Compound	Case	Functional	Mean Born effective charge of Er [e]	Mean Born effective charge of Hf [e]	Mean Born effective charge of O [e]
monoclinic (P21/c) HfO2 with Er on 6.25% of the cation sites and compensating vacancies on 1.56% of the O sites	clamped to the polar phase's (001) plane at +2% biaxial strain, in its own lowest orientation, one quasi-random Hf30Er2O63 cell	r²SCAN+rVV10	3.85	5.10	-2.55